crystal	space group	case	theory	surface energy [J/m2]
nickel monosilicide (NiSi)	Pmmn	(110) surface, d<sub>slab</sub> = 8.8 Å	DFT-PBEsol	1.2